First-principles data

wurtzite GaN with Sc on 50% of the cation sites, (0001) film at 0% biaxial strain, one quasi-random Ga24Sc24N48 cell, single domain; PBEsol (remark: not checked against measurements); elastic constant C11 255 GPa; elastic constant C12 146 GPa; elastic constant C13 126 GPa; elastic constant C33 140 GPa; elastic constant C44 78 GPa
TiAl (space group P4/mmm), isolated 0.61 nm thick (001) slab, indices of the four-atom cell, 3 atomic layers, both faces Al-terminated, 300 K, current along [1-10], by projection on atomic spheres; r2SCAN; share of the ballistic conductance (layer 1 from the top, Al) 10.8 %; share of the ballistic conductance (layer 2 from the top, Ti) 78.4 %
a free-standing (-111) film of 5 cation layers cut from monoclinic (P21/c) ZrO2, bare; LDA on r2SCAN+rVV10 geometries (remark: not checked against measurements); surface energy (mean of both faces) 1.29 J/m2; energy relative to the bulk monoclinic (P21/c) phase 358.3 meV per cation; magnitude of the difference between its faces' vacuum levels 0.00 eV
TiC (space group Fm-3m), vacancy-mediated migration of Si, substituting for Ti, as a complex with a vacant Ti site; r2SCAN (remark: this method missed its lab check; an upper bound; a lower path may be missing); activation energy of diffusion at a fixed vacancy concentration 3.94 eV
Gd,Ti-codoped m-ZrO2 (P21/c), 12.5% Gd and 6.25% Ti per cation site, compensating V_O on 3.12% of O sites, no applied stress, one SQS realization with cell contents Zr26Gd4Ti2O62; HSE06 (remark: not checked against measurements); mean optical permittivity 4.42
Ti atom occupying an W site in amorphous W4N, site-averaged; PBEsol on r2SCAN geometries (remark: not checked against measurements; a learned potential made the glass); substitution energy (against bulk Ti and bulk W) -0.87 eV
MoPt2 (space group Immm); PBEsol (remark: not checked against measurements; the lattice has imaginary phonons at 295 K in one or more functionals); squared Drude plasma energy (along a) 63.8 eV²; squared Drude plasma energy (along b) 26.7 eV²; squared Drude plasma energy (along c) 19.6 eV²
amorphous Al2O3 with 7.2 OH per nm², C atom (bonded to 3 H and C; one of 3 alike) of intact adsorbed tBuOH, coverage 0.90 per nm²; r2SCAN on r2SCAN+rVV10 geometries (remark: one small patch, and a learned potential made the glass; the surface is metastable, as it has a lower form); Bader charge of C (ground state) -0.01 e; Bader charge of C (with the core hole, counting its charge) -1.11 e; adsorbate's gain of Bader electrons with the core hole (which overstates the charge transfer) 0.07; range of the initial-state C 1s shifts over the like atoms (highest less lowest) 0.39 eV
C(CH2CH3)CH2CH2CHCHCH ring adsorbed on Ru(0001); rev-vdW-DF2; shortest bond from adsorbate C to surface Ru 2.15 Å; shortest bond from adsorbate H to surface Ru 1.85 Å; longest C-C bond length within the adsorbate 1.53 Å; C-H bond length within the adsorbate 1.16 Å
alpha-quartz GeO2 (space group P3121), F on O's site, charge 0, spin 1/2, about C1 symmetry, nucleus: O with 2 Ge at 1.73 to 1.78 Å, 1.78 Å from the atom with the most spin; DD-PBE0 on HSE06 geometries (remark: this charge is never the stable one); isotropic ¹⁷O hyperfine coupling a -87.1 MHz; axial ¹⁷O hyperfine coupling b (A∥ = a + 2b) -13.8 MHz; quadrupole coupling eQVzz/h of ¹⁷O -7.56 MHz; net spin on the atom (in its Voronoi cell) 0.083 electrons
gaseous GaMe(iBu)⁻, singlet, anion of: isobutyl(methyl)gallium; ωB97X-D3(BJ); zero-point energy 4.189 eV
reduced-density amorphous InGaZnO4 (ρ = 5.53 g cm⁻³), In atom (bonded to 6 O; 3.10 Å from the defect) at interstitial H (charge -1; as a hydroxyl; nearest metals In at 2.5 Å, Ga at 2.6 Å, In at 2.8 Å, In at 2.8 Å and Zn at 2.9 Å); r2SCAN (remark: such values missed their lab check, which had only other elements; a learned potential made the glass; it may ionize in a larger cell; metals trap two of the electrons, and in HSE06 such forms are almost never as stable as charge +1); quadrupole coupling C_Q of ¹¹⁵In -99 MHz; field-gradient asymmetry η 0.67
gaseous RhBr3, name: rhodium tribromide; B2GP-PLYP-D3(BJ)//ωB97X-D3(BJ) (remark: not checked against measurements; a ground state's spin is unsure; not a one-electron transition, so may not be a spectrum's first strong band); anion vertical detachment energy 4.43 eV
bare β-Ga2O3(010), top Ga atom (originally bonded to 3 O), 1.37 nm² cell; r2SCAN+rVV10 (remark: the surface is metastable, as it has a lower form); Bader charge of the Ga atom 1.85 e; length of the Ga atom's shortest bond to the surface 1.73 Å
tetragonal (P42/nmc) ZrO2 with Cr on 12.5% of the cation sites and compensating vacancies on 3.12% of the O sites, stress-free, one quasi-random Zr28Cr4O62 cell; LDA (remark: not checked against measurements; the tetragonal cell is distorted, and is tetragonal only on average); theoretical band gap (counting any defect levels) 0.46 eV
the 180° domain wall on (10-10) in wurtzite Al0.500Mg0.250Si0.250N, the zigzag inversion boundary IDB*, one random arrangement of 216 sites; r2SCAN on r2SCAN+rVV10 geometries (remark: not checked against measurements); wall energy 215 mJ/m²; mean barrier for the wall to move one step, held flat 506 mJ/m²
single Pd atom on unsupported 1H-phase MoS2 monolayer with one Mo atom removed; r2SCAN+rVV10 (remark: not checked against measurements; a trap on the path costs more to leave; leaving the opening costs more); barrier to pass through the sheet from where it lands 0.00 eV
gas-phase dissociative ionization e⁻ + Nb(O)Me3 → Nb(O)Me2 + CH3⁺ + 2 e⁻; ωB97M-V//ωB97X-D3(BJ) (remark: not checked against measurements); thermochemical threshold energy at 0 K 12.82 eV
4H-SiC, C_{i}–H_{i} center, 4H polytype, charge -1, on the C site with 4 Si at 1.88 to 1.90 Å, atom: C with 1 H at 1.09 Å, 1 C at 1.47 Å and 2 Si at 1.72 to 1.84 Å, part of the defect; PBEsol ΔSCF on r2SCAN geometries (remark: such values missed their lab check; it made C-H's shift too negative); core-level C 1s binding-energy shift (relative to the mean over C's sites in the perfect crystal) -1.01 eV
wurtzite-structure GaN containing 8.33 at.% magnesium and 8.33 at.% titanium relative to total cations, (0001) film, -2% biaxial strain, one Ga40Mg4Ti4N48 SQS; PBEsol (remark: the same calculation in r2SCAN+rVV10 missed its lab check); optical permittivity perpendicular to c 5.99; optical permittivity along c 6.39
amorphous SiN:H network in which H makes up 20% of the atoms (Si44N62H26 cell), reaction Si-N + NH3 → Si-NH2 + H-N of one molecule with one Si-N bond, single bond of length 1.78 Å chosen for a low saddle-point energy, nearest neighbours 1 H and 3 N for the attacked Si and 3 Si for the leaving N, angles to the bond at the latter 107° and 120°; r2SCAN on r2SCAN+rVV10 geometries (remark: barely checked against measurements; the glass is a bond-switching model; probably about 0.2 eV too low, to judge by coupled cluster on molecules); transition-state energy (relative to the free gas and the empty glass) 0.71 eV; activation barrier (from the molecule's lowest state beside the bond) 0.12 eV
one Ni atom on free-standing monolayer 1T-PtSe2 with one Se vacancy in the upper face, at the transition state for passing through; r2SCAN+rVV10; height above the sheet's mid-plane 0.30 Å; Bader charge of Ni 0.36 e; Hirshfeld moment of Ni 0.28 μB; net spin moment 0 μB; shortest Ni-Pt distance 2.31 Å; deformation energy of the sheet 0.53 eV
BN (space group F-43m), vacancy of N next to interstitial H, in its lowest form at each charge; DD-r2SCAN (remark: not checked against measurements); relaxation volume (charge 0) 1.5 Å³; slope of the formation energy with tensile biaxial strain in the (001) plane (charge 0) -59 meV/%; slope of the formation energy with tensile strain under uniaxial stress along [110] (charge 0, minimum over orientations) -137 meV/%; slope of the formation energy with tensile strain under uniaxial stress along [110] (charge 0, maximum over orientations) 77 meV/%
amorphous W2C with one added W atom, largest interstitial voids as initial sites, relaxed, arithmetic mean over sites; RPBE on r2SCAN geometries (remark: not checked against measurements; a learned potential made the glass; the glass settled further at some sites); solution energy (against bulk W) 1.10 eV
SiGe (F-43m) with C on 0.926% of the Ge sites (2.2×10²⁰ cm⁻³), ordered alloy, periodic array of neutral dopants, at the undoped r2SCAN lattice; r2SCAN (remark: not checked against measurements); mean linear lattice strain if the cell were freed -0.206 %; linear lattice strain per dopant density -9.49 Å³; theoretical change in the band gap from the dopants' lattice strain alone -0.010 eV
wz-CoO(0001) with 5.7 bridging OH nm⁻², as a model of the native oxide on cobalt, tricarbonyl(2,3-dimethylbutadiene)ruthenium adsorbed, slab cell with a surface area of 1.40 nm²; r2SCAN+rVV10; shortest distance from the molecule's H to the surface's Co 2.50 Å; net Bader charge of the adsorbed molecule -0.04 e
interstitial H at the Σ3 (112)[1-10] symmetric tilt grain boundary in fluorite CoSi2, areal solute density 0.96 atoms/nm²; r2SCAN (remark: not checked against measurements); segregation energy from the same sort of site in bulk CoSi2 (negative if bound) (most stable site) -0.46 eV
TiNi2Cu (space group Pmmn), structure optimized with r2SCAN, axes chosen so that b > c > a; r2SCAN + Boltzmann transport with a constant relaxation time (remark: this method missed its lab check on Hall coefficients for a constant mean free path; so anisotropic that a polycrystal's value can lie far from the mean); ordinary weak-field Hall coefficient at 295 K (negative if electron-like) (field along a) 3.57 ×10⁻¹⁰ m³/C; ordinary weak-field Hall coefficient at 295 K (negative if electron-like) (field along b) -0.454 ×10⁻¹⁰ m³/C; ordinary weak-field Hall coefficient at 295 K (negative if electron-like) (field along c) 0.736 ×10⁻¹⁰ m³/C; ordinary weak-field Hall coefficient at 295 K (negative if electron-like) (averaged over directions) 1.28 ×10⁻¹⁰ m³/C
the aqueous cleavage of the Si-H bond of Si(BH3⁻)(SiH3)(OH)-H (a cluster model of silicon with boron) by F⁻, 3 further explicit waters, etchant at 1 mol/L, associative path; r2SCAN-D4/SMD//B3LYP-D4 (remark: this method missed its lab check; continuum solvation is poor at so high a charge); Gibbs energy of the reactant complex relative to the separated reactants (25 °C) 19.7 kJ/mol; Gibbs energy of the first transition state relative to the separated reactants (Si-F forms, 25 °C) 103.3 kJ/mol; Gibbs energy of the intermediate relative to the separated reactants (adduct, 25 °C) 87.7 kJ/mol; Gibbs energy of the second transition state relative to the separated reactants (Si-H breaks and 2 H transfers, 25 °C) 93.8 kJ/mol; Gibbs energy of the product complex relative to the separated reactants (25 °C) -36.5 kJ/mol
H diffusion away from the bulk at the Al-terminated Al3Ti(110) surface, 1.4 H/nm², most stable site at 2.15–4.3 Å depth → most stable site at depth ≤ 2.15 Å; RPBE on rescaled rev-vdW-DF2 geometries (remark: not checked against measurements); overall barrier (without zero-point energy) 0.21 eV
clean Ni(111), ordered monolayer of the thiol C4H10S (R-SH → RS* + ½ H2, R = butyl); optB88-vdW on rev-vdW-DF2 geometries (remark: not checked against measurements; a small difference, which magnifies errors); reaction energy per added molecule (on going from 3.85 to 4.81 per nm², negative if favourable) -2.2 eV; reaction energy per added molecule (on going from 4.81 to 5.50 per nm², negative if favourable) -1.8 eV
a single Mo adatom on W(110) with In in a quarter of its top layer; transition-state theory on RPBE with r2SCAN+rVV10's prefactor (remark: not checked against measurements; the added element's arrangement is assumed; the prefactor is assumed, and may be tenfold off); rate per path of exchange with a surface atom (25 °C) 6.3e-25 s⁻¹; rate per path of exchange with a surface atom (100 °C) 1.9e-17 s⁻¹; rate per path of exchange with a surface atom (250 °C) 6.8e-09 s⁻¹; rate per path of exchange with a surface atom (400 °C) 0.00037 s⁻¹